Within ωB97X-D3(BJ), gaseous Y(SH)2⁺ (singlet, cation of: bis(sulfanyl)yttrium) is found to have a Y-S distance (center to ligand) of 2.436 Å and a S-Y-S angle of 113 degrees.

Within LDA on r²SCAN+rVV10 geometries, a free-standing (100) film of 8 cation layers cut from tetragonal (P42/nmc) ZrO2 (indexed on a 3.6 × 3.6 × 5.2 Å cell, with 4 H2O taken up on each face per 37 Å² cell) (remark: not checked against measurements; some molecules are loosely bound and turn easily; sensitive to the arrangement of H) is found to have a magnitude of the difference between its faces' vacuum levels of 0.01 eV.

the breaking of the Si-O bond in a cluster model of SiO2, SiF3-OSiF3, on reaction with HF in the aqueous phase (plus 3 explicit H2O, etchant conc. 1 M, proceeding associatively) was studied in PBE0-D3(BJ)/SMD//B3LYP-D4 (remark: this method missed its lab check; no saddle was found, so a constrained structure stands in for it), where its Gibbs energy of the third transition state relative to the separated reactants (Si-O breaks and H transfer, 25 °C) equals 10.1 kJ/mol.

The reaction Si-N + H2O → Si-OH + H-N of one molecule with one Si-N bond in SiBCN glass (H atomic fraction 8%, model stoichiometry Si28B24N54C8H10) (at one 1.86 Å bond picked for a low transition state, with the attacked Si bonded to 3 N and 1 C, and the leaving N to 3 Si at angles of 107° and 119° to the bond, at the transition state) was studied in r²SCAN+rVV10 (remark: the glass is a bond-switching model), where its Bader charge of the attacked Si equals 2.97 e, its Bader charge of the leaving N equals -2.16 e, its Bader charge of the molecule's O equals -1.41 e and its Bader charge of the transferred H equals 0.59 e.